First-principles data

At the GW (G₀W₀@r2SCAN) level, the (100) K₂SnBr₄ surface (#12) (12.4-Å-thick slab) shows a theoretical smallest direct gap of 5.281 eV.

According to HSE06, the neutral zinc vacancy (next to 14 Zn) in HfAgZn₁₄ (#38) (supercell of 32 atoms) has a density of states within about 0.4 eV of the Fermi level of 0.245 states/eV per atom.

According to BEEF-vdW, SrRhGe₃ (#107) has a density of states within about 0.4 eV of the Fermi level of 0.389 states/eV per atom.

At the HSE06 level, a cadmium dopant on an indium site (5-fold site) in BaIrPdIn₂ (#67) (site fraction 1/12) shows a substitution energy of 0.54 eV.

According to HSE06, CeRhP (#109) has a theoretical band gap of 0.00 eV.

At the HISS level, the (010) surface of SnZnGe2O6 (C2/c) (10.2 Å film) shows a theoretical smallest direct gap of 3.816 eV.

According to EAM (force field), Ti₅TaCo₄ (#123) has an elastic constant C44 of 86.44 GPa, a Poisson's ratio (Hill average) of 0.378, a longitudinal speed of sound in a polycrystal of 4.850 km/s, a transverse speed of sound in a polycrystal of 2.150 km/s and an elastic Debye temperature of 293.3 K.

According to SevenNet-0+D3(BJ) (machine-learned potential), HfSn₄Se₁₀ (#164) (remark: doubtful: it relaxed to a cell whose proportions differ from the given one's by over 8%) has a formation energy of -0.60 eV/atom.

According to PBEsol, the (100) surface of In3Ga2P5 (Imm2) (8.0 Å film) has an ionization energy of 5.28 eV.

At the PBEsol level, Al substituting for Zn in Mn4ZnN3 (P63/mmc) (25% Al) shows a density of states within about 0.4 eV of the Fermi level of 0.633 states/eV per atom, a spin polarisation near the Fermi level of -21.60 %, a net spin moment of the cell of 32.53 μB and a largest spin moment on one atom of 2.262 μB.

According to r2SCAN+D3(BJ), an aluminum dopant on a nitrogen site in CN (#58) (site fraction 1/16) has a theoretical widest gap near the Fermi level of 2.867 eV and a theoretical gap between filled and empty levels of 2.867 eV.

According to HSE06, a neutral tin antisite on the platinum site (next to 1 Nb, 3 Sc and 4 Sn) in ScNbPt₂Sn₂ (#31) (supercell of 24 atoms) has a theoretical gap between filled and empty levels of 0.000 eV.

According to BLYP, Hf4Sb2AsP (P-3m1) (remark: doubtful) has a density of states within about 0.4 eV of the Fermi level of 0.277 states/eV per atom.

According to r2SCAN, Sr₂Pd₅AuGa₂ (#99) (remark: doubtful: the cell and its end members may not have kept one structure) has an energy of mixing from SrAu3Ga and SrPd3Ga in the P4/nmm structure of -17.12 meV/atom.

According to LDA, a zirconium dopant on a niobium site in Sc₂NbSi₂ (#127) (site fraction 1/6) has a density of states within about 0.4 eV of the Fermi level of 0.860 states/eV per atom.

According to HSEsol, the (010) surface of SrAu3Sn3 (Pmmn) (11.2 Å film) has a work function of 4.04 eV.

At the HSE06 level, a (010) surface slab of IrRhAl₄ (film thickness ~7 Å, plane indexed on the ordered lattice, Co replacing the outermost Al atoms) (remark: doubtful) shows a spin polarisation near the Fermi level of 10.13 %.

According to SOGGA, a neutral tin antisite on the gold site (4-fold site) in BaAu₂AlSn (#129) (30-atom supercell, referenced to the pure elements) (remark: doubtful: it includes the strain energy of another functional's geometry) has a formation energy of 0.09 eV.

At the LDA level, Zr₄H₃F (#121) shows a density of states within about 0.4 eV of the Fermi level of 0.530 states/eV per atom.

At the PBEsol level, Zr₂TiNi (#99) shows a volume of 17.5 Å³/atom.

At the EAM (force field) level, Co₃Ni₂Ag₃ (#65) shows an elastic Debye temperature of 299.8 K.

At the v2-sregTM level, a (110) film of MgScRhPd (about 11 Å thick, with Ag for the outermost Mg) shows a density of states within about 0.2 eV of the Fermi level of 0.408 states/eV per atom.

According to rev-vdW-DF2, a silicon dopant on an aluminum site in RuNiGaAl (#47) (site fraction 1/8) has a density of states within about 0.4 eV of the Fermi level of 0.366 states/eV per atom.

According to r2SCAN, the (100) V₇Ru surface (#139) (6.3-Å-thick slab) has a mean distance to the nearest neighbour of 2.511 Å, a distance between the film's outermost nuclei of 4.165 Å and a shortest distance between two atoms of 2.484 Å.